DFT results

[hybrid DFT (HSE06)] LaCoO3 in R-3c: calculated widest gap near the Fermi level = 2.611 eV, calculated gap between filled and empty levels = 2.611 eV [lab value: band gap = 0.5 eV (perovskite, low-spin state, t2g to eg gap)]